Crystal & Case & Functional & Remark & Bond dissociation energy at 0 K [eV] \\
\hline
gas-phase dissociation iPrNH2 → CH3CHNH2 + CH3 & parent molecule: isopropylamine & ωB97M-V//ωB97X-D3(BJ) & not checked against measurements & 3.48 \\